First-principles data

- TbCu4Au (F-43m): r²SCAN elastic modulus c11 197 GPa, elastic modulus c12 101 GPa, elastic modulus c44 41.0 GPa